Simulation summary

formula	symmetry	functional	CIELAB lightness L*	CIELAB a*	colour coordinate b*	CIELAB chroma
monoclinic SrAg3Ga2	C2/m, monoclinic	r²SCAN	89	-1	11	11
monoclinic Ba3Ag4Al7	C2/m, monoclinic	r²SCAN	80	0.00	0.00	0.00
SrNiRhAs2	P4/nmm	r²SCAN	77	-1	17	17
Au7GaGe2	Cmmm	r²SCAN	83	-1	4	4
hexagonal Mo2P3	P-6m2, hexagonal	r²SCAN	71	2	-2	3
Ca5Mg3	P4/mmm	r²SCAN	82	4	8	9
hexagonal BaPd2Au3	P6/mmm, hexagonal	r²SCAN	75	1	-1	2
tetragonal Y2Sc4Ge3O2	I4/mmm, tetragonal	r²SCAN	70	0.00	0.00	0.00
LaPd4Au2	I4/mmm	r²SCAN	77	1	3	3
tetragonal YbZn11	I41/amd, tetragonal	r²SCAN	88	-2	-1	3
orthorhombic Sr2GaSn3	Pmm2, orthorhombic	r²SCAN	76	-5	5	7
hexagonal Sc4MgC2S	P-6m2, hexagonal	r²SCAN	69	-3	4	5
SrIr4Sn6	I-42m	r²SCAN	75	-6	0.00	6
rhombohedral LaSc2MgPd4	R-3m, rhombohedral	r²SCAN	74	8	4	9
Ti3Pd12Al	P4/mmm	r²SCAN	85	2	4	5
orthorhombic Nb6RhPt5	Immm, orthorhombic	r²SCAN	84	-1	5	5
orthorhombic BaCa2Ir	Cmcm, orthorhombic	r2SCAN+rVV10	75	-1	5	5
C16 Zr2Ni	-	r²SCAN	83	-1	7	8
tetragonal Sc4ZrRu	P4/mmm, tetragonal	r²SCAN	73	4	-2	5
tetragonal Y2Pd3AuGa4	P-4m2, tetragonal	r²SCAN	81	3	13	13
cubic Li15Pd4	I-43d, cubic	r²SCAN	85	4	11	11
tetragonal La2PdZn3Ga4	P-4m2, tetragonal	r²SCAN	81	0.00	4	4
rhombohedral Y4Mg3In	R-3m, rhombohedral	r²SCAN	78	0.00	-1	1
orthorhombic CeZn2	Imma, orthorhombic	r²SCAN	81	0.00	6	6